Simulation summary

Calculations on the transition state in the aqueous cleavage of the Ge-H bond of Ge(GeH3)(SiH3)2-H (a cluster model of SiGe) by HF2⁻ (3 further explicit waters, etchant at 1 mol/L, direct path with no adduct; at this point: Ge-F forms, Ge-H breaks and H transfer) with B3LYP-D4/C-PCM yield a Ge-H distance (bond to the leaving group) of 1.939 Å, a magnitude of the imaginary frequency of 334 cm-1, a Ge-F distance (forming bond) of 2.016 Å and an angle between the forming bond and the bond to the leaving group of 178 degrees. Calculations on the activated complex of the bimolecular gas-phase abstraction in which GeH₄ and NH₂ react to form GeH₃ and NH₃ (doublet PES) with ωB97X-D3(BJ) yield a Ge-H distance (breaking bond) of 1.61 Å, a Ge-H Mayer bond order (breaking bond) of 0.78, a N-H distance (forming bond) of 1.58 Å and a N-H Mayer bond order (forming bond) of 0.22.